DFT results

Pb2NiO3F (space group No. 129) was studied in DFT-LDA, where its maximum spin magnetic moment on a single atom equals 0.000 Bohr magnetons.
Within GW (G₀W₀@HSE06), monoclinic silver carbonate (+2% uniaxial strain along [001]) is found to have a calculated energy gap of 2.87 eV. In the lab, unstrained Ag2CO3 (monoclinic, P21/m) shows a band gap of 2.5 eV.
ScCrW4 (space group Cm) (at 1.5 GPa) was studied in r2SCAN+rVV10, where its V/N equals 15.6 Å3/atom.
AuAg (space group No. 11) was studied in BLYP (remark: doubtful: it includes the strain energy of another functional's geometry), where its formation energy from the elements equals 0.06 eV/atom. As measured, Ag0.5Au0.5 (alloy, Fm-3m) has a formation enthalpy of -0.95 kcal/mol (solid solution).